monoclinic HfO2 [P21/c], interstitial Fe, charge +2, spin 2, about Ci symmetry, nucleus: O with 1 Fe at 1.98 Å and 3 Hf at 2.11 to 2.21 Å, 1.98 Å from the atom with the most spin, mean of 2 alike; PBEsol on HSE06 geometries; isotropic part of the ¹⁷O hyperfine tensor -9.14 MHz; b(¹⁷O) in A∥ = a + 2b -2.22 MHz; e²qQ/h for ¹⁷O -1.58 MHz; integrated spin magnetization in the atom's Voronoi volume 0.104 electrons
alpha-quartz SiO2 [P3221], interstitial O, charge -1, spin 1/2, about C1 symmetry, nucleus: Si with 5 O at 1.65 to 1.82 Å, 1.82 Å from the atom with the most spin; r2SCAN on HSE06 geometries (remark: the isotropic part lacks core polarization); ²⁹Si Fermi contact term 47.0 MHz; ²⁹Si anisotropic hyperfine parameter b (with A∥ = a + 2b) -1.92 MHz
C5H5 adsorbed on Mo(111), 1.55 nm² cell; rev-vdW-DF2 (remark: lies above a mixture of thinner and denser layers in rev-vdW-DF2); WF at 3.2 per nm² 3.52 eV; q_Bader per adsorbate (average, 3.2 nm⁻²) -0.86 e
β-Si₃N₄ [P6₃/m], iron interstitial, charge +2, spin 2, about Ci symmetry, nucleus: Si with 4 N at 1.70 to 1.77 Å, 2.84 Å from the atom with the most spin, mean of 2 alike; HSE06 (remark: the isotropic part lacks core polarization); weakest principal silicon-29 hyperfine coupling 0.48 MHz; intermediate-magnitude principal value of the ²⁹Si hyperfine tensor 0.51 MHz; largest-magnitude principal component of A(²⁹Si) -1.41 MHz